1. antipolar Pbca ZrO2 (100) slab in vacuum (6 cation layers), indexed with a = 10.1 Å, b = 5.3 Å, c = 5.1 Å, 1 × (O → 2 Cl) per 27 Å² surface cell on each side: PBEsol on r2SCAN+rVV10 geometries (remark: not checked against measurements) surface energy (mean of both faces, relative to the crystal and free HCl and H2O at 0 K) 0.9 J m⁻², formation energy relative to bulk monoclinic P21/c and gas-phase HCl and H2O at 0 K 289.5 meV per cation, bulk energy difference ΔE, parent phase minus monoclinic (P21/c) phase 41.0 meV per cation, energy of the exchange reaction between the bare film and HCl, evolving H2O, per O replaced by 2 Cl (negative if exothermic) -1.392 eV, magnitude of the vacuum potential step across the slab 0.00 eV
2. a free-standing (101) film of 8 cation layers cut from polar orthorhombic (Pca21) HfO2, polar axis c, at +1.5% biaxial strain, with 1 × (OH⁻ added on the positive face and H⁺ added on the negative face) per 37 Å² cell: LDA on r2SCAN+rVV10 geometries (remark: not checked against measurements) surface energy (mean of both faces, relative to the equally strained crystal and free H2O at 0 K) 1.4 J m⁻², energy relative to the bulk monoclinic (P21/c) phase without strain and free H2O at 0 K 494.1 meV per cation, energy of the corresponding bulk at the same strain with respect to unstrained monoclinic (P21/c) bulk 83.8 meV per cation, E(products) − E(reactants) per pair of charges put on the faces when the bare slab takes up H2O -3.200 eV
3. slab model of the orthorhombic Pca21 Hf0.5Zr0.5O2 (100) surface (free-standing, 6 cation layers), polarization along the c axis, alternating Hf/Zr layers, coverage of 2 HF per 26 Å² on each surface: r2SCAN+rVV10 (remark: not checked against measurements) surface energy (mean of both faces, relative to the crystal and free HF at 0 K) -0.8 J m⁻², total energy referenced to the bulk monoclinic (P21/c) crystal and isolated HF molecules at T = 0 K -182.4 meV per cation, bulk energy difference ΔE, parent phase minus monoclinic (P21/c) phase 38.7 meV per cation, mean HF uptake energy per molecule, relative to the adsorbate-free film (negative if downhill) -2.155 eV